Calculated properties

crystal & space group & system & functional & result \\
\hline
wurtzite CdSe & - & Pt_Cd & r2SCAN+rVV10 & nearest-neighbour Pt–Se distance, charge state 0 2.49 Å; off-centre displacement of the Pt atom at charge 0 0.23 Å; nearest-neighbour Pt–Se distance, charge state -1 2.44 Å; off-centre displacement of the Pt atom at charge -1 0.43 Å \\
MgZnSe2 & P-4m2, #115 & Pt_i, chemically ordered alloy & r2SCAN+rVV10 & nearest-neighbour Pt–Se distance, charge state +2 2.60 Å; nearest-neighbour Pt–Se distance, charge state +1 2.33 Å; nearest-neighbour Pt–Zn distance, charge state 0 2.36 Å \\